{"formula": "Si", "case": "interstitial N atom", "xc": "HSE06 hybrid DFT", "minimum N–Si interatomic distance in charge state +1 [Å]": 1.70, "minimum N–Si interatomic distance in charge state 0 [Å]": 1.72, "minimum N–Si interatomic distance in charge state -1 [Å]": 1.65}
{"formula": "the reaction Ru(C2H5)Cp(CO)2(g) + 16 H2O(g) → Ru(s) + 9 CO2(g) + 21 H2(g)", "xc": "ωB97M-V with measured sublimation enthalpies", "remark": "this method missed its lab check", "298 K reaction enthalpy [eV]": 5.69}
{"formula": "amorphous InGaZnO4", "case": "Zn atom (neighbours O at 1.85, 1.91, 1.96 and 2.16 Å; nearest metal Zn at 2.75 Å; 2.4 Å from the defect) at an O vacancy (charge +2; the missing O was bonded to 1 In, 1 Ga and 1 Zn; nearest metals In at 2.1 Å, Ga at 2.3 Å, Zn at 2.4 Å, In at 3.0 Å and In at 3.4 Å)", "xc": "HSE06 on r²SCAN geometries", "remark": "such values missed their lab check; a learned potential made the glass", "⁶⁷Zn C_Q [MHz]": 33.3, "asymmetry parameter of the nuclear quadrupole interaction": 0.75}
{"formula": "HfZrO4", "sg": "#7", "case": "interstitial H atom paired with a Hf vacancy defect, polar orthorhombic phase, Hf and Zr in alternate (001) planes, charge -1", "xc": "r2SCAN meta-GGA", "Bader effective charge of an individual O atom at a distance of 1.6 Å from the defect center [e]": -1.36, "Bader effective charge of an individual O atom at a distance of 1.9 Å from the defect center [e]": -0.65, "Bader effective charge of an individual O atom at a distance of 2.0 Å from the defect center [e]": -1.28, "Bader effective charge of an individual O atom at a distance of 2.3 Å from the defect center [e]": -1.28, "Bader effective charge of an individual O atom at a distance of 2.4 Å from the defect center [e]": -0.77, "Bader effective charge of an individual O atom at a distance of 2.8 Å from the defect center [e]": -1.32}
{"formula": "the aqueous oxidation of the Si-Ge bond of SiH2(OH)-Ge(SiH3)3 (a cluster model of SiGe) by peracetic acid", "case": "3 further explicit waters, etchant at 1 mol/L, multistep oxidation", "xc": "ωB97M-V/SMD//B3LYP-D4", "remark": "this method missed its lab check; ωB97M-V's barriers for Ge and SiGe are far above those from measured etch rates", "Gibbs free energy barrier at 25 °C (largest rise from the reactants or any preceding minimum) [kJ/mol]": 75.6, "log10 of the pseudo-first-order Eyring rate constant per bond in s⁻¹ at 25 °C and 1 mol/L etchant": -0.4, "log_10 of the per-bond second-order Eyring rate constant (M⁻¹ s⁻¹) at 25 °C in the dilute limit": -0.4}
{"formula": "gas-phase reaction Sr(C5Me5)2 + H2O → Sr(C5Me5)(OH) + C5Me5H", "xc": "transition-state theory on r²SCAN-D4//PBE0-D3(BJ)", "remark": "not checked against measurements; the saddle lies below the separated products; the reactants first form a complex; the barrier from the reactants' complex may be much higher", "log10 of the rate per molecule in s⁻¹ at a co-reactant partial pressure of 100 Pa and 200 °C": 4.2, "log10 of the rate per molecule in s⁻¹ at a co-reactant partial pressure of 100 Pa and 300 °C": 4.5, "log10 of the rate per molecule in s⁻¹ at a co-reactant partial pressure of 100 Pa and 400 °C": 4.2}
{"formula": "the reaction MoO(OH)F2* → MoO2F2* + H* on Mo(110)", "xc": "rev-vdW-DF2", "remark": "this method missed its lab check", "transition-state energy relative to the adsorbed reactant [eV]": 0.75}
{"formula": "otherwise clean pseudomorphic Si0.5Ge0.5(001)-2×1 on Si (−2.0% in-plane strain)", "case": "reaction BCl2* → BCl* + Cl* (decomposition of an adsorbed fragment; the group's Cl moves to a surface Si atom that is two bonds from its site, and its B atom bonds to a surface Ge atom that is two bonds from its site) at the two atoms of one dimer (Si-BCl2 and Si-Cl), 2.36 nm² cell", "xc": "HSE06-D3(BJ)//r²SCAN+rVV10", "remark": "not checked against measurements; one random arrangement of the alloy", "ΔE_rxn, product at the best site found [eV]": -0.17}
{"formula": "TaSe3", "sg": "P21/m", "case": "r2SCAN structure, axes b < a < c", "xc": "PBEsol + Boltzmann transport with a constant mean free path", "remark": "not checked against measurements; without dispersion, so weakly bound layers or chains may lie too far apart", "three-axis average of the transverse orbital MR at a field-mean free path product of 100 T nm [%]": 3.7, "three-axis average of the transverse orbital MR at a field-mean free path product of 1000 T nm [%]": 110, "three-axis-averaged longitudinal orbital magnetoresistance at Bλ = 100 T·nm [%]": 1.9, "three-axis-averaged longitudinal orbital magnetoresistance at Bλ = 1000 T·nm [%]": 35}
{"formula": "adsorbed cyclo[CH(SiH3)CHCHCHCH] on the Si-terminated tetragonal MoSi2(112) surface", "xc": "rev-vdW-DF2", "remark": "this method missed its lab check", "adsorbate binding energy (negative = attractive) [eV]": -1.70, "ΔE_form with SiH4, CH4 and H2 gases as the energy reference [eV]": 4.29}
{"formula": "CHNH* → HCN* + H* on C49 TiSi2(021) (Si-terminated, a < c < b setting)", "xc": "r²SCAN+rVV10//rev-vdW-DF2", "remark": "not checked against measurements", "Δ_rE for separately adsorbed species [eV]": -0.15}
{"formula": "WSi2", "sg": "#139", "case": "unsupported Ø 1.06 nm nanowire with [100] axial orientation, made, 21 atoms per repeat, as W7Si14, 300 K, current along the wire", "xc": "PBEsol on rescaled r²SCAN geometries", "remark": "not checked against measurements; functionals differ widely on its moments; its moments gain little, and may vanish with more k-points", "ballistic conductance [G₀]": 4.16, "area-normalized ballistic conductance [×10¹⁵ S/m²]": 0.369, "(G_bal/A)/(G_bal/A)_bulk": 2.71, "relative conductivity σ/σ_bulk (constant-τ approximation, same τ for both)": 0.887}
{"formula": "a single Ru adatom on α-cristobalite SiO2(101) with 4.9 NH2 per nm²", "case": "unreacted with the surface", "xc": "DFT (PBEsol)", "remark": "the same calculation in r2SCAN+rVV10 missed its lab check; may include a change of the surface itself; an atom lies within the surface; the surface is metastable, as it has a lower form", "adatom binding energy E_b, free-atom reference (positive = bound) [eV]": 3.12}
{"formula": "SiHCl2* → SiHCl* + Cl* on the Si-terminated TaSi2(10-12) surface", "xc": "optB88-vdW//rev-vdW-DF2", "remark": "not checked against measurements", "Δ_rE for separately adsorbed species [eV]": -0.40}
{"formula": "amorphous Ga2O3", "case": "O atom (neighbours Ga at 1.85 Å (which has 4 O), Ga at 1.88 Å (5 O), Ga at 1.93 Å (3 O); 3.13 Å from the defect) at an O vacancy holding one H (charge 0; as H on metal; the missing O was bonded to 3 Ga; nearest metals Ga at 1.8 Å, Ga at 2.2 Å, Ga at 2.2 Å, Ga at 3.0 Å and Ga at 3.2 Å)", "xc": "r2SCAN meta-GGA", "remark": "not checked against measurements; a learned potential made the glass; this form is never the stable one in HSE06", "isotropic ¹⁷O hyperfine constant a_iso [MHz]": -97.0, "principal ¹⁷O HFCC (smallest in magnitude) [MHz]": -84.0, "principal ¹⁷O hyperfine coupling constant of intermediate magnitude [MHz]": -84.0, "¹⁷O hyperfine tensor eigenvalue of greatest magnitude [MHz]": -123}
{"formula": "Cl on O's site in amorphous In-Ga-Zn oxide (In:Ga:Zn = 4:2:3)", "case": "mean over sites", "xc": "HSE06 hybrid DFT", "remark": "a learned potential made the glass; not checked against measurements", "reaction energy for filling the oxygen vacancy with ½Cl2 (charge state 0 → +1, Fermi level at the CBM, negative if favorable) [eV]": -1.53, "reaction energy for filling the oxygen vacancy with ½Cl2 (charge state +2 → +1, Fermi level at the CBM, negative if favorable) [eV]": -1.28}
{"formula": "Si-terminated ZrSi2(021) with one Zr atom 1.1 Å below the surface replaced by Mo", "case": "axes c < a < b", "xc": "r²SCAN+rVV10 on rescaled rev-vdW-DF2 geometries", "remark": "the same calculation in rev-vdW-DF2 missed its lab check on pure metals", "substitution energy E_sub (Mo on the Zr site, elemental solid reference states) [eV]": 1.38, "energy of the impurity at this site relative to the same kind of site 4.6 Å deep (negative means more stable here) [eV]": -0.62}
{"formula": "WO((CH3)3CN)/W(110)", "xc": "r²SCAN+rVV10//rev-vdW-DF2", "remark": "the same calculation in rev-vdW-DF2 missed its lab check", "E_f [W(s)/CH4(g)/NH3(g)/H2O(g)/H2(g) references] [eV]": 0.75}
{"formula": "all-amorphous HfO2-on-SiO2 stack", "case": "O atom (bonded to 1 Si at 1.63 Å and 2 Hf at 2.13 to 2.20 Å; 4.6 Å from the defect's centre; 1.0 Å into the amorphous HfO2 from the interface) at an O vacancy (charge -1; spin moment 1 μB; 3.1 Å into the amorphous SiO2 from the interface) in a stack", "xc": "PBEsol ΔSCF on HSE06 geometries", "remark": "atoms' shifts narrowly missed their lab check; one small model of the interface", "contribution of initial-state effects to the oxygen 1s XPS shift compared with the same atom without the defect [eV]": -0.29, "ΔE_B^final(O 1s), screening term only, vs. the same atom without the defect [eV]": -0.02}
{"formula": "decomposition of surface-bound SiHOC(CH3)(CHC(CH3)(O)) to adsorbed acetylacetonate and adsorbed SiH on copper (111)", "case": "acac: acetylacetonate", "xc": "r²SCAN+rVV10//rev-vdW-DF2", "remark": "the same calculation in rev-vdW-DF2 missed its lab check", "transition-state energy relative to the adsorbed reactant [eV]": 0.67}
{"formula": "Heusler Ni2TiSn", "case": "r2SCAN structure", "xc": "DFT (PBEsol)", "remark": "the lattice has imaginary phonons at 295 K in one or more functionals", "ρ₀λ product (constant mean free path approximation) [×10⁻¹⁶ Ω m²]": 12.9}
{"formula": "peroxide defect formed by hole self-trapping (charge state +2) in amorphous In-Ga-Zn-O (In:Ga:Zn = 1:1:2)", "case": "on atoms within a few Å of an O site at the top of the valence band, originally bonded to Ga at 1.84 Å, Zn at 1.91 Å, Zn at 1.97 Å", "xc": "r2SCAN meta-GGA", "remark": "a learned potential made the glass; not checked against measurements, and a related check on crystals missed; a single hole may be bound too weakly; one site in one model; the holes would rather be in the valence band", "correlation energy U [eV]": 0.32}
{"formula": "monoclinic (P21/c) ZrO2 with Nd on 6.25% of the cation sites and compensating vacancies on 1.56% of the O sites", "case": "stress-free, one quasi-random Zr30Nd2O63 cell", "xc": "HSE06 hybrid DFT", "remark": "not checked against measurements", "short lattice constant of the pseudocubic cell [Å]": 5.176, "intermediate-length cell edge in the pseudocubic setting [Å]": 5.231, "longest pseudocubic lattice parameter [Å]": 5.344}
{"formula": "non-crystalline SiCN hydrogenated to 39 at.% H (cell formula Si36N22C28H54)", "case": "reaction Si-C + HF → Si-F + H-C of one molecule with one Si-C bond, at one 1.87 Å bond picked for a low transition state, with the attacked Si bonded to 4 C, and the leaving C to 1 H and 3 Si at angles of 85°, 104° and 123° to the bond, with the molecule beside it, before it reacts", "xc": "r²SCAN+rVV10", "remark": "the glass is a bond-switching model", "net charge on the attacked Si by Bader partitioning [e]": 2.68, "net atomic charge of the leaving C from Bader analysis [e]": -2.08, "Bader effective charge of the F atom originating from the molecule [e]": -0.81, "partial charge (Bader) on the transferred H [e]": 0.71}